compound, system, theory, remark, a-axis lattice parameter [angstrom], lattice constant b [angstrom], cell length c [angstrom]
orthorhombic Pca2₁ Hf₀.₅Zr₀.₅O₂, "(011) epitaxial film, -1% biaxial strain, alloy modeled by one Hf₁₆Zr₁₆O₆₄ SQS", r2SCAN+rVV10, not checked against measurements, 5.198, 5.042, 5.058